Simulation summary

| crystal | symmetry | system | theory | theoretical bandgap energy [eV] |
|---|---|---|---|---|
| K2CsAs | Fm-3m | - | hybrid DFT (HSE06) | 1.56 |
| TiNb3 | Fm-3m | - | OFR2 | 0.00 |
| Ti2TaCu3 | P2/m | - | optB88-vdW | 0.00 |
| Zn4HgSe2Te3 | R3m | +2.4% uniaxial strain parallel to [11-20] | DFT (r2SCAN) | 0.17 |